Simulation summary

crystal; space group; system; theory; remark; result; experiment
cubic neptunium phosphide (NpP); Pm-3m; -; LDA+SOC; -; net spin moment 1.57 μB/atom; -
orthorhombic ScHfZr5Ti; Amm2; -; MACE-MPA-0 (machine-learned potential); -; E_f 0.02 eV per atom; -
Nb3Au; Pm-3n; -; PBEsol; -; computed band-gap energy 0.00 eV; band gap = 0 eV (A15, a metal, no gap)
orthorhombic In4AlPSb4(010); Imm2; 11.2 Å thick film; r2SCAN+SOC; -; computed band-gap energy 0.71 eV; -
tetragonal Y3RhZn2; P4/mmm; neutral Zn on the Y site (Zn_{Y}) (14-fold site), 24-atom supercell, referenced to the pure elements; MS1; doubtful: it includes the strain energy of another functional's geometry; formation energy E_f 1.29 eV; -
Ca2MnI6; -; two-dimensional crystal; r2SCAN+rVV10; -; electron affinity χ 3.45 eV; -
La2BiO2; I4/mmm; Re substituting for Bi, 1 in 5; PBEsol; -; "density of electronic states g(E) within roughly 0.4 eV on either side of the Fermi level 0.258 states/eV per atom; near-EF spin polarization -37.69 %; cell spin magnetic moment 2.97 μ_B; maximum atom-resolved spin moment 2.175 μ_B"; -
infinite-layer LaNiO2; -; Hf replacing Ni (Hf_{Ni}), 1/8 substitution; r2SCAN; -; "unit-cell edge length a 3.992 Å; c 3.394 Å; mean dopant–neighbour distance over the 4 closest atoms 2.024 Å; relative change in mean atomic volume 2.938 %"; -
MgLa2GeO6; R-3; neutral Mg-on-La antisite, 30-atom cell; PBEsol; -; "cell spin magnetic moment 1 μ_B; maximum atom-resolved spin moment 0.105 μ_B"; -
tetragonal TaRh2; I41/amd; -; EV93; -; density of electronic states g(E) within roughly 0.4 eV on either side of the Fermi level 0.568 states/eV per atom; -
tetragonal Sc2ZrPd(110); P4/mmm; 11.6 Å thick film; r2SCAN; -; "mean nearest-neighbour (NN) spacing 2.845 Å; vertical distance between the film's topmost and bottommost nuclei 9.242 Å; min. internuclear distance 2.725 Å"; -
monoclinic ZrSnO4(110); C2/c; 9.2 Å thick film; LDA; doubtful: it includes the strain energy of another functional's geometry; surface energy σ 1.60 J m⁻²; -
scheelite O4ScV; -; Na dopant on a Sc site, 1 in 4; OFR2; doubtful: it includes the strain energy of another functional's geometry; substitutional energy 8.83 eV; -
tetragonal IrCu2Al9; P4/mmm; neutral vacant Al site (Va_{Al}) (site 3 of 4), supercell size: 48 atoms; HSE06; -; density of electronic states g(E) within roughly 0.4 eV on either side of the Fermi level 0.284 states/eV per atom; -
hexagonal Mo2Ir3Rh3; P-6m2; -; r2SCAN+rVV10+SOC; -; density of electronic states g(E) within roughly 0.4 eV on either side of the Fermi level 0.716 states/eV per atom; -
triclinic ScSe2; P-1; two-dimensional crystal, 1 ML; r2SCAN; -; computed smallest direct gap 2.265 eV; -
MoCo3Al2; P4/mmm; (101) surface, 13.1 Å film; r2SCAN; -; surface energy σ 2.98 J m⁻²; -
rhombohedral Mg2PbMnO6; R3; Sb replacing Mg (Sb_{Mg}) (site 1 of 2), 1/8 substitution; PBEsol; doubtful; substitutional energy 2.07 eV; -
tetragonal TaIr; P4/mmm; Nb replacing Ta (Nb_{Ta}), 12.5% Nb doping; PBEsol+DMFT; -; "largest persistent d-electron local moment in the paramagnet 0.076 μ_B; largest instantaneous d-shell magnetic moment 1.694 μ_B"; -
trigonal HfSn2S6; P-31m; two-dimensional crystal, thickness of 3 layers; HISS; -; electron affinity χ 5.59 eV; -
tetragonal LiMgBN2(100); I-4m2; 3.8 Å thick film; rMS-RPBEl; -; electron affinity χ 1.69 eV; -
orthorhombic Cr2Se2ClI; Pmm2; two-dimensional crystal, 1 ML; revTPSS; -; net spin moment 1.00 μB/atom; -
monoclinic Ti4Pt4Ge3Si; Cm; neutral vacant Ti site (Va_{Ti}) (site 1 of 4), 36-atom supercell, referenced to the pure elements; r2SCAN+D3(BJ)-ATM; doubtful: it includes the strain energy of another functional's geometry; formation energy E_f 4.74 eV; -
monoclinic HfZr2TaSe8; P2/m; neutral vacant Se site (Va_{Se}) (site 2 of 4), 24-atom supercell, referenced to the pure elements; optB88-vdW; doubtful: it includes the strain energy of another functional's geometry; formation energy E_f 3.81 eV; -